With r²SCAN+rVV10, we obtain for a surface In atom (bonded to 4 O, and to Cl of the adsorbate; 0.8 Å below the adsorbate-free surface's top heavy atom) beside reacted TiCl4 (split into Cl3Ti (on In and O) and Cl (on In)) on bare bixbyite In2O3(111) (coverage 0.56 per nm²) (remark: other products may be lower) an In-O bond length (min) of 2.09 Å, a longest In-O bond distance of 2.18 Å and a d(In–Cl_ads) of 2.63 Å.